Calculated properties

With Boltzmann equation in r2SCAN, with Cd's mass set to 24.3, we obtain for Mg2CdO3 (P-3m1) (temperature: 300, mass of: Cd, mass: 24.3) a mean lattice thermal conductivity at 300 K by the Boltzmann equation in r2SCAN, with one element's mass changed of 19.08 W/(m K), a lattice thermal conductivity in its best direction at 300 K by the Boltzmann equation in r2SCAN, with one element's mass changed of 19.23 W/(m K), a lattice thermal conductivity in its worst direction at 300 K by the Boltzmann equation in r2SCAN, with one element's mass changed of 18.78 W/(m K), a ratio of the best direction's lattice thermal conductivity to the worst's at 300 K by the Boltzmann equation in r2SCAN, with one element's mass changed of 1.02, a mean lattice thermal conductivity with one isotope of each element at 300 K by the Boltzmann equation in r2SCAN, with one element's mass changed of 19.95 W/(m K) and a mean width of the phonons, as a share of their frequency, at 300 K by the Boltzmann equation in r2SCAN, with one element's mass changed of 1.28 %.
Calculations on Sr5Ge2Bi (I4/mcm) with DFT-r2SCAN yield a volume of 34.4 Å³/atom.
With DFT-HSE06, we obtain for Ta2Ni3Se8 (Pbam) a calculated band gap of 0.85 eV.
Calculations on olivine-type LiInSiO4 (1 0 1) with DFT-r2SCAN yield a surface energy of 1.08 J/m2.